HSE06+D3 gives silicon diselenide in #164 a calculated least direct gap of 1.91 eV, a calculated band gap with spin-orbit coupling of 1.02 eV, a density of 5.11 g/cm³ and an energy above competing phases of 53 meV/atom. In the lab, SiSe2 (Ibam) shows a density of 3.65 g/cm³. In the lab, SiSe2 (phase not stated) shows a band gap of 2.4 eV.

perturbation theory (r2SCAN) gives YVO2(SeO3)2 in #14 an electronic permittivity, as AMSET was given it of 3.2.

a fit to the RPA's screening (on r2SCAN's bands) predicts that Sr4OF6 in #137 has an inverse range of the screening of 1.39 Å⁻¹.

the Bethe-Salpeter equation (on r2SCAN's bands) gives Li2Ti4O9 in #165 a binding energy of the lowest singlet exciton by the Bethe-Salpeter equation of 0.793 eV, a height of the first bright exciton above the lowest singlet of 0.000 meV, a separation of the lowest singlet from the first that isn't dark of 0.000 meV, a total oscillator strength of the first bright exciton of 2.53 per nm³, a best-polarised oscillator strength of the first bright exciton of 3.8 per nm³ and a height of the lowest singlet exciton above the lowest triplet of 72.2 meV.

r2SCAN+rVV10 with independent particles and HSE06's gap, at long wavelengths gives alpha-BaZn2As2 in Pnma a long-wave birefringence by independent particles of 0.120 and a long-wave refractive index by independent particles of 3.46.

r²SCAN gives SrZr5O11 in #63 a volume of 15 Å³ per atom.

r2SCAN with the gap of HSE06, with independent particles gives Na3WO3F3 in #146 a film's extinction coefficient k at 365 nm of 0.00 and a film's refractive index n at 365 nm of 1.68.

r2SCAN+rVV10 predicts that arsenic pentasulfide in #43 has a formation energy of -0.1 eV per atom. Measurements on As2S5 (amorphous) find a formation enthalpy of -146 kJ/mol (298.15 K).

r2SCAN+rVV10 predicts that Ag2HgSiTe3S in #8 has a magnetic moment of 0.0 μB per atom.

r2SCAN, for the best-conducting or the mean polarisation predicts that Ti5ON4 in #71 (remark: above a zero of ε1 at 3.20 eV that is too damped to count) has an energy of the lowest plasmon for the best-conducting or the mean polarisation of 12.43 eV.

r²SCAN predicts that TiPtZn2 in #225 has a formation energy of -0.5 eV per atom.

r²SCAN gives a (100)-oriented surface of Li2Ca2Ta3O10 in #139 a surface energy of 1.1 J/m².